Simulation summary

Formula	Symmetry	System	experiment	Method	Remark	Result
anti-Ruddlesden-Popper Ca4Sb2O	I4/mmm	(110) face, terminated by half a plane of Ca, with Ca2Sb2O beneath	-	r2SCAN+rVV10	-	calculated surface gap 1.23 eV
m-hafnium(IV) oxide	-	indium substitutional on hafnium neighboring an interstitial copper atom	-	hybrid DFT (HSE06)	the host may rearrange around In_Hf(+1)	binding energy (Fermi level at the host's own trapped hole's level, isolated defects minus complex) 0.38 eV
SrSn2Cl6·5H2O	C2/c	erbium substitutional on tin	-	hybrid DFT (HSE06)	4f levels left out	ε(−/+) − E_v 3.30 eV; E_c − ε(−/+) 1.52 eV
In2Se3	Imm2	Se vacancy, site 2a at 0 0 0.28, in the growth that favours it most	-	r2SCAN+rVV10 with HSE06 band edges	-	formation energy (E_F = E_g/2) 0.73 eV
Ca3Ga4	Immm	(101) face, terminated by half a plane of Ca, with Ca and Ga beneath	-	DFT (r2SCAN)	-	work function Φ 2.57 eV
nickel gallium oxide (NiGa2O4)	Imma	(001) face, terminated by half a plane of Ga2O4, with Ga beneath	-	r2SCAN+U	-	atom-projected moment m of the Ni atoms closest to the surface 1.68 μB
Ag3Sn0.5Sb0.5	Pmmn	random alloy	-	DFT (r2SCAN)	-	formation energy from the elements 0.03 eV atom⁻¹
AgZn2InTe4	I-42m	neutral zinc vacancy defect, Zn-rich	-	r2SCAN+rVV10	-	energy of formation with atoms fixed at their unrelaxed positions 2.41 eV; change in total magnetic moment 0.0 μB
AgOF	P-1	(001) face, terminated by half a plane of O, with half a plane of O and Ag beneath	-	DFT (r2SCAN)	-	direction-averaged surface stress (tensile positive) 0.6 N/m
CdZnSe2	I-42d	interstitial hydrogen atom, in the growth that favours it most	-	r2SCAN+rVV10 with HSE06 band edges	-	E_f(q = +1, E_F = E_VBM) 0.75 eV; E_f(q = -1, E_F = E_VBM) 3.78 eV
zincblende carborundum	-	boron substitutional on carbon	SiC (3C, F-43m): defect level above the valence band = 0.7 eV (for B, acceptor), defect level above the valence band = 735 meV (for B, deep acceptor, C site, photoluminescence)	hybrid DFT (HSE06)	-	ε(0/+) − E_v 0.17 eV; E_c − ε(0/+) 2.06 eV; ε(−/0) − E_v 0.67 eV; E_c − ε(−/0) 1.56 eV
iron diboride (FeB2)	Pnma	(110) face, B-terminated, with FeB beneath, from the bulk band edges	-	hybrid DFT (HSE06)	-	valence band maximum below the vacuum level 5.09 eV
Cs4B9S9	P-1	(001) surface, ending in Cs over S	-	DFT (r2SCAN)	-	direction-averaged surface stress (tensile positive) -0.1 N/m
Cd5TeS4	R3m	(11-20) face, Cd5TeS4-terminated, with Cd5TeS4 beneath	-	r2SCAN+rVV10	-	E_surf 0.45 J/m2
Zr4Co2In4Sn	P2/m	(10-1) face, In-terminated, with In beneath	-	DFT (r2SCAN)	-	E_surf 1.10 J/m2
LaNiZn	P-62m	(10-10) face, Ni-terminated, with La beneath	-	DFT (r2SCAN)	-	work function Φ 3.20 eV
pyrite-type RhSe2	Pa-3	(100) surface, ending in Se over Rh	-	DFT (r2SCAN)	-	E_surf 0.43 J/m2
TlFe2S3	P2_1/m	(100) face, S-terminated, with Tl beneath	-	DFT (r2SCAN)	-	direction-averaged surface stress (tensile positive) 0.0 N/m
Li2Ba2SbAs	P-6m2	arsenic vacancy defect	-	r2SCAN+rVV10 with HSE06 band edges	-	ε(+/2+) − E_v 0.45 eV; E_c − ε(+/2+) 0.89 eV; ε(0/+) − E_v 1.21 eV; E_c − ε(0/+) 0.13 eV
La4Zr3O12	P1	chlorine substitutional on oxygen, site 1a at 0.66 0.49 0.18, in the growth that favours it most	-	r2SCAN with HSE06 band edges	-	formation energy (E_F = E_g/2) 0.44 eV
M-fergusonite terbium orthoniobate	-	(11-1) face, O-terminated, with Tb beneath	-	DFT (r2SCAN)	-	surface relaxation Δz of the outer O atoms (relative to the slab center, outward positive) 0.08 Å
Ca2Au2Pb	P4/mbm	(100) face, Pb-terminated, with Au beneath and, on the other side, Au-terminated, with Ca beneath	-	DFT (r2SCAN)	-	mean surface energy γ 0.82 J/m2; mean tensile surface stress τ (in-plane average) 1.1 N/m
rhombohedral trinickel disulphide	-	(11-20) face, terminated by 2 S, with 2 Ni beneath	-	DFT (r2SCAN)	-	work function Φ 5.63 eV
Zn2GeSiN4	I-4	antimony substitutional on germanium, in equilibrium with the phases into which the crystal would decompose	-	r2SCAN with HSE06 band edges	-	formation energy (E_F = E_g/2) 2.26 eV